First-principles data

[HSE06] zinc-blende AlAs in F-43m, neutral Al-on-As antisite, 32-atom cell: calculated widest gap in the density of states around EF = 1.081 eV, calculated energy gap between occupied and unoccupied states = 0.000 eV [measured: undoped AlAs (F-43m): band gap = 2.2 eV (298 K)]
[PBE] monoclinic ordered In0.6Al0.4P0.4As0.6 in Cm, No. 8, Ge-on-In substitution (next to 1 As and 3 P), 1 in 9: lattice constant a = 7.218 Å, lattice parameter b = 4.165 Å, c = 17.21 Å, avg. dopant–NN distance (4 neighbors) = 2.479 Å, change in average atomic volume = -0.432 %
[PBEsol] Hf3C2N in C2/m, (100) surface, 13.7 Å film: N(E) within ~0.2 eV of EF = 0.230 states/eV per atom
[PBE+D3(BJ)] rhombohedral BiInSe3 in R3m, No. 160, 2D slab, 3 layers (remark: doubtful): IP = 5.99 eV
[LDA] SnCSi6 in R3m, (11-20) surface, 3.7 Å film: electron affinity χ = 4.63 eV
[PBE] orthorhombic PtNi2(001) surface in Immm, No. 71, 15.5 Å film (remark: doubtful: it includes the strain energy of another functional's geometry): E_surf = 1.98 J/m2
[BLYP] rhombohedral Li4CdP2(11-20) surface in R-3m, No. 166, 6.6 Å film: electron affinity χ = 2.69 eV
[PBE] Au4Cu in C2/m, (001) surface, 11.7 Å film: E_surf = 0.73 J/m2 [measured: Cu0.2Au0.8 (alloy): mean surface energy = 1.14 J/m² (1123 K)]
[PBE0@PBE] NaLuO2 in I41/amd, (001) surface, 10.1 Å film: electron affinity χ = 0.98 eV
[PBEsol] tetragonal Na2Mn2CS in P4mm, No. 99, neutral C-on-S antisite, 24-atom cell: mean outward displacement of first-shell atoms from the defect site = 0.018 Å, greatest distance moved by any host atom = 0.124 Å
[PET-OMat-S+D3(BJ) (machine-learned potential)] 4H-SiC in P63mc, Al substituting for Si (site 2 of 2), 1 in 16: ΔE_sub = 1.63 eV
[LDA] VO2(R), (100) surface plane, 13.6 Å film: work function Φ = 6.03 eV [measured: VO2 (P21/c): work function = 4.81 eV]